Calculated properties

low-density non-crystalline InGaZnO4 (mass density 5.24 g/cm³), O atom (bonded to 2 Ga and 1 Zn at 1.81 to 2.25 Å), defect-free, melt-quenched sample 2 by LAK on r²SCAN geometries (remark: such values missed their lab check; a learned potential made the glass) => C_Q(¹⁷O) 5.14 MHz